DFT results

Formula & System & Theory & Remark & Result \\
\hline
a-In-Ga-O (cation ratio In:Ga = 1:5) & O atom (bonded to 1 In and 2 Ga; 3.25 Å from the defect) at interstitial H (charge +1; as a hydroxyl; nearest metals Ga at 2.4 Å, In at 2.6 Å, Ga at 2.7 Å, Ga at 2.9 Å and Ga at 3.0 Å) & r2SCAN & such values missed their lab check; a learned potential made the glass & NQCC C_Q for ¹⁷O 5.08 MHz; EFG asymmetry parameter η 0.73 \\
a-Ga-Zn-O (cation ratio Ga:Zn = 2:1) & O atom (bonded to 2 Ga and 2 Zn; 3.35 Å from the defect) at interstitial H (charge +1; as a hydroxyl; nearest metals Ga at 2.3 Å, Ga at 2.5 Å, Ga at 2.5 Å, Ga at 2.7 Å and Zn at 2.8 Å) & HSE06 on r2SCAN geometries & such values missed their lab check; a learned potential made the glass; includes a lasting rearrangement of the glass & NQCC C_Q for ¹⁷O -3.20 MHz \\
a-Ga-Zn-O (cation ratio Ga:Zn = 1:2) & O atom (neighbours Ga at 1.89 Å (which has 3 O), Zn at 1.91 Å (4 O), Zn at 2.01 Å (4 O); 3.41 Å from the defect) at an O vacancy holding one H (charge -1; as H on metal; the missing O was bonded to 1 Ga and 3 Zn; nearest metals Ga at 1.7 Å, Zn at 1.9 Å, Zn at 2.1 Å, Zn at 2.3 Å and Ga at 3.5 Å) & r2SCAN & such values missed their lab check; a learned potential made the glass; metals trap two of the electrons, and in HSE06 such forms are almost never as stable as charge +1 & NQCC C_Q for ¹⁷O 4.36 MHz; EFG asymmetry parameter η 0.75 \\
a-InGaZnO (In:Ga:Zn = 3:2:1) & O atom (bonded to 2 In, 1 Ga and 1 Zn; 3.97 Å from the defect) at interstitial H (charge -1; as a hydroxyl; nearest metals Ga at 2.4 Å, In at 2.5 Å, In at 2.8 Å, In at 3.0 Å and In at 3.6 Å) & HSE06 on r2SCAN geometries & such values missed their lab check; a learned potential made the glass; it may ionize in a larger cell; metals trap two of the electrons, and in HSE06 such forms are almost never as stable as charge +1 & NQCC C_Q for ¹⁷O -3.38 MHz \\
amorphous Ga$_2$O$_3$ & O atom (bonded to 4 Ga; 2.88 Å from the defect) at interstitial H (charge -1; as a hydroxyl; nearest metals Ga at 2.5 Å, Ga at 2.5 Å, Ga at 2.7 Å, Ga at 2.9 Å and Ga at 3.1 Å) & r2SCAN & such values missed their lab check; a learned potential made the glass; metals trap two of the electrons & NQCC C_Q for ¹⁷O -1.27 MHz; EFG asymmetry parameter η 0.30 \\
a-InGaZnO (In:Ga:Zn = 2:3:1) & O atom (bonded to 1 In and 2 Ga; 3.55 Å from the defect) at interstitial H (charge -1; as H on metal; nearest metals Ga at 1.7 Å, In at 2.2 Å, Ga at 2.8 Å, Zn at 2.9 Å and In at 3.0 Å) & r2SCAN & such values missed their lab check; a learned potential made the glass; usually not the lowest form at this charge; includes a lasting rearrangement of the glass & NQCC C_Q for ¹⁷O 3.53 MHz; EFG asymmetry parameter η 0.53 \\
a-InGaZnO (In:Ga:Zn = 3:1:1) & O atom (bonded to 3 In and 1 Zn; 3.09 Å from the defect) at an O vacancy with one H 2.9 Å away (charge -1; as H on metal; the missing O was bonded to 2 In, 1 Ga and 1 Zn; the metals nearest to the vacant site are Ga at 1.4 Å, In at 2.0 Å, In at 2.2 Å, Zn at 2.4 Å and Ga at 3.2 Å) & LAK on r2SCAN geometries & such values missed their lab check; a learned potential made the glass; the structure isn't a minimum in HSE06; it may ionize in a larger cell; metals trap two of the electrons, and in HSE06 such forms are almost never as stable as charge +1 & NQCC C_Q for ¹⁷O -2.28 MHz \\
a-In-Zn-O (cation ratio In:Zn = 5:1) & O atom (bonded to 4 In; 3.25 Å from the defect) at interstitial H (charge -1; as H on metal; nearest metals In at 1.7 Å, In at 1.8 Å, In at 2.7 Å, Zn at 3.4 Å and Zn at 3.6 Å) & HSE06 on r2SCAN geometries & such values missed their lab check; a learned potential made the glass; usually not the lowest form at this charge & NQCC C_Q for ¹⁷O -1.69 MHz \\
amorphous In-Ga-Zn oxide (In:Ga:Zn = 2:1:2) & O atom (bonded to 3 In and 1 Zn; 2.72 Å from the defect) at two interstitial H from a split H2 (charge 0; as one H on metal and a hydroxyl; the metals nearest to either H are Zn at 1.6 Å, In at 2.7 Å, In at 2.8 Å, Zn at 2.8 Å and In at 3.1 Å) & LAK on r2SCAN geometries & such values missed their lab check; a learned potential made the glass & NQCC C_Q for ¹⁷O -2.74 MHz \\
amorphous In-Zn oxide (In:Zn = 2:1) & O atom (neighbours In at 2.06 Å (which has 6 O), In at 2.09 Å (6 O), In at 2.12 Å (6 O); 3.69 Å from the defect) at an O vacancy holding one H (charge -1; as H on metal; the missing O was bonded to 2 In and 2 Zn; nearest metals Zn at 2.1 Å, Zn at 2.2 Å, In at 2.5 Å, In at 2.5 Å and In at 3.2 Å) & r2SCAN & such values missed their lab check; a learned potential made the glass; the structure isn't a minimum in HSE06; it may ionize in a larger cell; metals trap two of the electrons, and in HSE06 such forms are almost never as stable as charge +1; includes a lasting rearrangement of the glass & NQCC C_Q for ¹⁷O 3.41 MHz; EFG asymmetry parameter η 0.84 \\
a-Ga-Zn-O (cation ratio Ga:Zn = 5:1) & O atom (bonded to 2 Ga; 1.32 Å from the defect) at an O vacancy with two H 2.7 and 4.2 Å away (charge +2; as one H on metal and a hydroxyl; the missing O was bonded to 3 Ga; the metals nearest to the vacant site are Ga at 2.0 Å, Ga at 2.1 Å, Ga at 2.4 Å, Ga at 2.8 Å and Ga at 3.4 Å) & LAK on r2SCAN geometries & such values missed their lab check; a learned potential made the glass & NQCC C_Q for ¹⁷O 4.47 MHz \\
a-Ga-Zn-O (cation ratio Ga:Zn = 1:1) & O atom (bonded to 2 Ga and 1 Zn; 3.39 Å from the defect) at interstitial H (charge +1; as a hydroxyl; nearest metals Ga at 2.4 Å, Zn at 2.4 Å, Ga at 3.0 Å, Zn at 3.1 Å and Zn at 3.5 Å) & HSE06 on r2SCAN geometries & such values missed their lab check; a learned potential made the glass & NQCC C_Q for ¹⁷O -4.45 MHz \\